Q: What does PET-OMat-S (machine-learned potential) give for Nb3Pd2 (space group I4/mmm) (remark: without LO-TO splitting)?
A: The highest optical phonon frequency at Γ is 221 cm-1.

Task: estimate the SevenNet-l3i5 (machine-learned potential) result for YMo2Si2C (space group P4/mmm) (remark: without LO-TO splitting).
Answer: highest optical phonon frequency at Γ 502 cm-1

Task: estimate the r2SCAN result for Rb4AuBr3 (space group Cmmm) (at the lattice parameters of Cs4AuBr3) (remark: without LO-TO splitting).
Answer: highest optical phonon frequency at Γ 76 cm-1

Task: estimate the PET-OMat-S (machine-learned potential) result for Nb5Pd (space group Cmmm) (remark: without LO-TO splitting).
Answer: highest optical phonon frequency at Γ 224 cm-1

Q: What does vdW-DF2 give for ZrPtNi4 (space group F-43m) (under 2.5 GPa) (remark: without LO-TO splitting)?
A: The highest optical phonon frequency at Γ is 336 cm-1.

Task: estimate the r2SCAN result for OsSbS (space group P2_1/c) (remark: without LO-TO splitting).
Answer: highest optical phonon frequency at Γ 432 cm-1

Task: estimate the PET-MAD-S 1.6 (machine-learned potential) result for In3GaP3As (space group Cm) ((001)-plane biaxial strain: -1.2%) (remark: without LO-TO splitting).
Answer: highest optical phonon frequency at Γ 354 cm-1

Task: estimate the HSE06 result for Al5Sb3O3 (space group Pmm2) (remark: without LO-TO splitting).
Answer: highest optical phonon frequency at Γ 1087 cm-1

Task: estimate the r2SCAN result for MoRu2Ni (space group P4/mmm) (remark: without LO-TO splitting).
Answer: highest optical phonon frequency at Γ 222 cm-1

Task: estimate the r²SCAN+D3(BJ) result for ZrSn2S3Se3 (space group R3) (remark: without LO-TO splitting).
Answer: highest optical phonon frequency at Γ 321 cm-1

Q: What does PET-MAD-S 1.6 (machine-learned potential) give for RhCu5 (space group Cmmm) (+3.6% [100]/[001] shear strain) (remark: without LO-TO splitting)?
A: The highest optical phonon frequency at Γ is 257 cm-1.

Q: What does r²SCAN+D3(BJ) give for BiN2F5 (space group Immm) (on the lattice of SbN2F5) (remark: without LO-TO splitting)?
A: The highest optical phonon frequency at Γ is 2420 cm-1.

Task: estimate the PBEsol result for B2Al4AsSb5 (space group P3m1) (+2.25% shear strain between [0001] and [1-100]) (remark: without LO-TO splitting).
Answer: highest optical phonon frequency at Γ 539 cm-1

Q: What does HSE06 give for Hg2Cd4S3Se3 (space group P3m1) (remark: without LO-TO splitting)?
A: The highest optical phonon frequency at Γ is 288 cm-1.

Q: What does r²SCAN+rVV10 give for NbTaS3Se (space group P3m1) (remark: without LO-TO splitting)?
A: The highest optical phonon frequency at Γ is 386 cm-1.

Q: What does r2SCAN give for SrCaSb4 (space group P-1) ((001)-plane biaxial strain: +0.5%) (remark: without LO-TO splitting)?
A: The highest optical phonon frequency at Γ is 171 cm-1.

Q: What does PET-OMat-S (machine-learned potential) give for IrCu7 (space group Fm-3m) (remark: without LO-TO splitting)?
A: The highest optical phonon frequency at Γ is 255 cm-1.

Task: estimate the MACE-MPA-0 (machine-learned potential) result for MnNi5 (space group Cmmm) (+3.38% [100]/[010] shear strain) (remark: without LO-TO splitting).
Answer: highest optical phonon frequency at Γ 251 cm-1

Q: What does PET-OMat-S (machine-learned potential) give for Al3GaSb2Bi2 (space group Fmm2) (-2% uniaxial deformation along [010]) (remark: without LO-TO splitting)?
A: The highest optical phonon frequency at Γ is 309 cm-1.

Q: What does r²SCAN+D3(BJ) give for Sn3S2Se4 (space group P-3m1) (+4.5% biaxial strain in the (0001) plane) (remark: without LO-TO splitting)?
A: The highest optical phonon frequency at Γ is 295 cm-1.

Q: What does PET-OMAD-S (machine-learned potential) give for rock-salt MgSe (remark: without LO-TO splitting)?
A: The highest optical phonon frequency at Γ is 188 cm-1.

Q: What does PET-OMAD-S (machine-learned potential) give for CuNi2Al3 (space group P4/mmm) (remark: without LO-TO splitting)?
A: The highest optical phonon frequency at Γ is 348 cm-1.

Task: estimate the HSE06 result for BaMgB2O5 (space group C2) (+1% (100) biaxial strain, out-of-plane dimension fixed) (remark: without LO-TO splitting).
Answer: highest optical phonon frequency at Γ 1388 cm-1

Q: What does r2SCAN give for MnTiF6 (space group Fm-3m) (+1% uniaxial strain along [111]) (remark: without LO-TO splitting)?
A: The highest optical phonon frequency at Γ is 639 cm-1.